Simulation summary

[HSE06 hybrid DFT] Ga6AlN2As5 (No. 8), uniaxially strained by -3.6% along [010], zero transverse strain: average nearest-neighbor distance = 2.201 angstrom, smallest first-neighbour distance of gallium = 1.999 angstrom, longest Ga–neighbour distance in the first coordination sphere = 2.429 angstrom
[r2SCAN meta-GGA] lead metastannate (No. 148), uniaxially strained by +4.5% along [1-100], zero transverse strain: average nearest-neighbor distance = 2.118 angstrom, smallest first-neighbour distance of lead = 2.274 angstrom, longest Pb–neighbour distance in the first coordination sphere = 2.304 angstrom
[r2SCAN meta-GGA] Ta3Pb (No. 121), (110) plane strained biaxially by -4.5%, remaining dimensions unchanged: average nearest-neighbor distance = 2.713 angstrom, smallest first-neighbour distance of tantalum = 2.561 angstrom, longest Ta–neighbour distance in the first coordination sphere = 3.154 angstrom
[r2SCAN meta-GGA] K2ZnCl2Br2 (No. 139), at the lattice parameters of K2CdCl2Br2: average nearest-neighbor distance = 2.779 angstrom, average distance from the Zn site to its 6 nearest neighbors = 2.576 angstrom
[r2SCAN meta-GGA] HfAu4 (No. 139), at the lattice parameters of NbAu4: average nearest-neighbor distance = 2.890 angstrom, average distance from the Hf site to its 12 nearest neighbors = 2.903 angstrom
[r2SCAN meta-GGA] Ti3SnC (No. 221), at the lattice parameters of Ti3AlC: average nearest-neighbor distance = 2.256 angstrom, average distance from the Sn site to its 12 nearest neighbors = 2.947 angstrom
[r2SCAN meta-GGA] Hg2CdTe3 (No. 164), at the lattice parameters of Hg2ZnTe3: average nearest-neighbor distance = 2.974 angstrom, average distance from the Cd site to its 6 nearest neighbors = 2.969 angstrom
[r2SCAN meta-GGA] YGaSnSi (No. 123), at the lattice parameters of YGaSiGe: average nearest-neighbor distance = 2.833 angstrom, average distance from the Sn site to its 12 nearest neighbors = 3.135 angstrom
[r2SCAN meta-GGA] NbMnFeGa (No. 215), at the lattice parameters of VMnFeGa (remark: doubtful: a control may not isolate what it is meant to, or may not be quite as described): average nearest-neighbor distance = 2.510 angstrom, average distance from the Nb site to its 8 nearest neighbors = 2.521 angstrom
[r2SCAN meta-GGA] Al3In2P2Sb3 (Cm), on the lattice of Al3In2As2Sb3: average nearest-neighbor distance = 2.529 angstrom, average distance from the P site to its 4 nearest neighbors = 2.542 angstrom
[r2SCAN+rVV10] MoSnS2Se2 (No. 12), at the lattice parameters of HfSnS2Se2: average nearest-neighbor distance = 2.493 angstrom, average distance from the Mo site to its 6 nearest neighbors = 2.528 angstrom
[r2SCAN meta-GGA] BST 50/50 (No. 123), (001) plane strained biaxially by +1.6%, remaining dimensions unchanged: average nearest-neighbor distance = 2.149 angstrom, smallest first-neighbour distance of barium = 2.842 angstrom, longest Ba–neighbour distance in the first coordination sphere = 2.864 angstrom
[r2SCAN meta-GGA] CdHgZn2Te4 (No. 8), (001) plane strained biaxially by +1%, remaining dimensions unchanged: average nearest-neighbor distance = 2.713 angstrom, smallest first-neighbour distance of cadmium = 2.814 angstrom, longest Cd–neighbour distance in the first coordination sphere = 2.848 angstrom
[r2SCAN meta-GGA] Ir8Ni3 (No. 12), uniaxially strained by +1.5% along [001], zero transverse strain: average nearest-neighbor distance = 2.653 angstrom, smallest first-neighbour distance of nickel = 2.652 angstrom, longest Ni–neighbour distance in the first coordination sphere = 2.732 angstrom
[r2SCAN meta-GGA] MoNi7 (No. 187), (0001) plane strained biaxially by +1%, remaining dimensions unchanged: average nearest-neighbor distance = 2.494 angstrom, smallest first-neighbour distance of molybdenum = 2.515 angstrom, longest Mo–neighbour distance in the first coordination sphere = 2.525 angstrom
[r2SCAN meta-GGA] HgSiSbAs (No. 24), at the lattice parameters of CdSiSbAs: average nearest-neighbor distance = 2.521 angstrom, average distance from the Hg site to its 4 nearest neighbors = 2.736 angstrom